First-principles data

Crystal; Space group; System; Theory; Remark; Workfunction [eV]
HfS₂Te₂Zr; P2/m, no. 10; 2D sheet, number of layers: 3; r2SCAN+D3(BJ); doubtful; 5.1
Fe₃NiPt₂; C2/m, no. 12; (100) face, film thickness 12.8 Å; DFT-PBEsol; -; 5.2
CaCu₂Si; P6₃/mmc, no. 194; (10-10) face, film thickness 7.0 Å; hybrid DFT (HSE06); doubtful; 3.2
Mg₂NiSi; P6₃/mmc, no. 194; (11-20) face, film thickness 4.1 Å; HISS; doubtful; 3.8
NbTe₄Zr; C2/m, no. 12; 2D sheet, number of layers: 2; DFT (LDA); -; 5.0
BaSn₂Zn; Cmcm, no. 63; (001) face, film thickness 7.1 Å; DFT (r2SCAN); -; 3.9
AlAu₂LaZn; -; (100)-oriented film, roughly 8 Å in thickness, outermost Al sites occupied by Si; DFT (r2SCAN); -; 3.6
HfS₂SeTeV; -; 2D sheet; rVV10; -; 5.4
Cu₅Pd₂Rh; I4/mmm, no. 139; (100) face, film thickness 7.6 Å; hybrid DFT (HSE06); -; 4.7
AuBa₂Mg; -; (110)-oriented film, thickness ≈ 8 Å, indices referred to the ordered cell, Cu substituted for the outermost Au; HSE03; -; 2.4
Si₂Y; -; (110)-oriented film, roughly 8 Å in thickness, outermost Y sites occupied by Sc; rev-vdW-DF2; -; 4.2
AgCu₄Pt₂; R3m, no. 160; (11-20) face, film thickness 4.0 Å; DFT-PBEsol; -; 4.8
ClScSe; -; neutral Cl on the Se site in a sheet, 36-atom simulation cell; DFT (r2SCAN); -; 4.6
LaPTe; Pnma, no. 62; (010) face, film thickness 10.1 Å; DFT (r2SCAN); -; 4.0
C₄Ti₂VW; R3m, no. 160; (11-20) face, film thickness 7.5 Å; HSE12s; -; 4.1
Hf2Co2In; P4/mbm; (100) surface, 3.5 Å film; r2SCAN+rVV10; -; 3.5